DFT results

## BaSrZr2O6 (Cmmm), (110) surface
r²SCAN results
E_surf: 1.29 J m⁻²

## Mn₃Zn₂Ga(101̄2) surface (No. 164)
r²SCAN results
E_surf: 1.34 J m⁻²

## MoCr₂Mn₂(001) surface (No. 139)
r2SCAN+rVV10 results
E_surf: 2.76 J m⁻²

## Mn4NiIr2Ga (I-4m2), (114) surface
r²SCAN results
E_surf: 1.81 J m⁻²

## wurtzite BeSe(213̄0) surface
r²SCAN results
E_surf: 0.51 J m⁻²

## TaVS₆(201) surface (No. 6)
r²SCAN results
remark: perhaps lowered by a distortion
E_surf: 0.07 J m⁻²

## TiMnGe (P-62m), (20-21) surface
r²SCAN results
E_surf: 1.79 J m⁻²

## MnFeF₅(101) surface (No. 51)
r2SCAN+U results
E_surf: 0.37 J m⁻²

## ZnGaAsPo(112̄0) surface (No. 186)
r²SCAN results
E_surf: 0.31 J m⁻²

## ordered Cs₀.₅Rb₀.₅AgNO₃F(112̄2) surface (No. 187)
r²SCAN results
E_surf: 0.24 J m⁻²

## NaFe₄In₂SbO₁₂(001) surface (No. 53)
r2SCAN+U results
E_surf: 1.29 J m⁻²

## CuZnVO₄(101̄0) surface (No. 146)
r2SCAN+U+rVV10 results
E_surf: 0.91 J m⁻²

## Cd₈O₇Te(311) surface (No. 225)
r²SCAN results
remark: perhaps lowered by a distortion
E_surf: 0.13 J m⁻²

## HfTiMnNiSi2 (P21/m), (101) surface
r2SCAN+rVV10 results
E_surf: 2.67 J m⁻²

## Nd3Tb3CrBiTe (P-6), (21-30) surface
r²SCAN results
E_surf: 0.86 J m⁻²

## L21 Pd₂MnIn(331) surface
r²SCAN results
E_surf: 1.32 J m⁻²

## Ca₅Sb₃(101̄2) surface (No. 193)
r2SCAN+rVV10 results
E_surf: 0.68 J m⁻²

## MnMoN(121) surface (No. 31)
r²SCAN results
E_surf: 2.15 J m⁻²

## YNiO₃(301) surface (No. 62)
r²SCAN results
E_surf: 1.59 J m⁻²

## Mn₃CoGe(210) surface (No. 198)
r²SCAN results
E_surf: 1.71 J m⁻²

## FeCo₃(100) surface (No. 123)
r²SCAN results
E_surf: 2.50 J m⁻²

## U₂Os₃Si(0001) surface (No. 194)
r²SCAN results
E_surf: 1.99 J m⁻²

## Mn₆RhAl(104) surface (No. 38)
r²SCAN results
E_surf: 1.82 J m⁻²

## LaMgCu₄(311) surface (No. 216)
r²SCAN results
E_surf: 1.16 J m⁻²